DFT results

Tl4RaSe7 [Pc, no. 7]
functional: HSE06
calculated direct gap Eg^dir: 1.07 eV
calculated band gap with SOC: 1.00 eV

Pt5HgZn4 [Cmcm, no. 63]
functional: r2SCAN
net spin moment: 0.00 Bohr magnetons per atom

GaVO4 [Cmcm]
functional: r2SCAN+U
volumetric mass density: 4.46 g cm⁻³
decomposition energy (negative if stable): -14 meV atom⁻¹

Ni3ZnN [Pm-3m, no. 221]
functional: phonons alone in r2SCAN, at 300 K
mean free path of conduction electrons at 300 K with the r2SCAN meta-GGA: 3.3 nm

GeSe2 [P-3m1, no. 164]
functional: optB86b-vdW
mean atomic volume: 23.0 Å^3/atom

La2MoO6 [I41/acd]
functional: r2SCAN
ΔEf: -3.18 eV atom⁻¹

NaLiZn3Ge3P4S4 [P-4, no. 81]
functional: HSE06
mean atomic volume: 21.0 Å^3/atom

CsTi2SbO6 [P-1, no. 2]
functional: r2SCAN
volumetric mass density: 4.19 g cm⁻³
decomposition energy (negative if stable): 26 meV atom⁻¹
cohesive energy per atom: 5.60 eV atom⁻¹

Sc2ZnGa3Al9Si [Pmmm, no. 47]
functional: r2SCAN
line resistivity at 8 nm linewidth and 300 K (square cross-section, r2SCAN): 21.3 uOhm cm

RuI3 [Pmmn, no. 59]
functional: r2SCAN+rVV10
net spin moment: 0.00 Bohr magnetons per atom

NaAgCu2O4 [C2/m]
functional: r2SCAN+U
volumetric mass density: 5.73 g cm⁻³
decomposition energy (negative if stable): 43 meV atom⁻¹

SiPF7 [P1, no. 1], (010) slab
functional: r2SCAN+rVV10
surface energy per unit area: 0.09 J m⁻²

KHg2AlTe4 [I222, no. 23], (301) slab
functional: r2SCAN
surface energy per unit area: 0.16 J m⁻²

Mg3BiN [Pm-3m, no. 221]
functional: HSE06
calculated direct gap Eg^dir: 1.50 eV

HgWAsPSe2 [P3m1, no. 156]
functional: DD-RSH-CAM with spin-orbit coupling
calculated DD-RSH-CAM direct–fundamental gap difference Eg,dir − Eg: 0.20 eV

MgMo2N4H2 [P-3m1, no. 164]
functional: r2SCAN+rVV10
net spin moment: 0.00 Bohr magnetons per atom